First-principles data

Compound	Symmetry	Case	Theory	Remark	Result
MgP2TiS6	C2	sheet, 1 layer	PBE+D3(BJ)	not the ground state	E$_{form}$ -0.7 eV/atom
boron nitride	#42	2D sheet, 4 layers	non-SCC DFTB+LJ (tight binding)	-	average electron effective mass 0.52 m_0
strontium hafnium oxide Sr$_{2}$HfO$_{4}$	#55	(010) surface, 15.5 Å film	PET-OMat-S+D3(BJ) (machine-learned potential)	-	surface energy per unit area 1.4 J/m²
ordered Ge$_{2.5}$Si$_{0.5}$N$_{4}$	#82	-	DFT-PBE	-	unit-cell parameter a 6.831 Å; cell parameter along the c axis 6.767 Å
1T-niobium diselenide	#164	-	SevenNet-0 (machine-learned potential)	doubtful: it includes the strain energy of another functional's geometry	E$_{form}$ -0.8 eV/atom
palladium nickel silicide PdNiSi$_{2}$	#11	-	DFT (LDA)	doubtful: it includes the strain energy of another functional's geometry	E$_{form}$ -0.6 eV/atom
MoReS3Se	Pmn21	sheet, 2 layers	r2SCAN+rVV10	doubtful	work function 4.3 eV
ThCr2Si2-type LaPd$_{2}$As$_{2}$	-	(100) surface, 6.5 Å film	DFT-PBE	-	density of states within about 0.2 eV of the Fermi energy 0.508 states/eV per atom